Calculated properties

Q: What does DFT (PBEsol) give for a gallium dopant on a silicon site (GaSi) in YAuSi (space group P63/mmc) (1 of 8 replaced)?
A: The DOS within ~0.4 eV of E_F is 0.477 states/eV per atom.